First-principles data

Q: What does r²SCAN give for Th₂Se₃ in P4̄m2, tetragonal?
A: The bulk modulus K is 89 GPa.

Task: estimate the r²SCAN result for Mn2Fe5GaN8 in Cmm2.
Answer: bulk modulus K 169 GPa

Task: estimate the r²SCAN result for AgNi₄Zr in F4̄3m, cubic.
Answer: bulk modulus K 189 GPa

Q: What does r²SCAN+rVV10 give for Sn₂HgSbAs in Imma, orthorhombic?
A: The bulk modulus K is 49 GPa.

Q: What does r²SCAN give for Al₃Mn in I4/mmm, tetragonal?
A: The bulk modulus K is 80 GPa.

Q: What does r²SCAN give for AlMnTi₂ in Fm3̄m, cubic?
A: The bulk modulus K is 131 GPa.

Q: What does r²SCAN give for Zr2Re3Zn in P63/mmc?
A: The bulk modulus K is 223 GPa.

Task: estimate the r²SCAN result for Fe₁₆Ti₄Hf₃Sb in P4̄3m, cubic.
Answer: bulk modulus K 151 GPa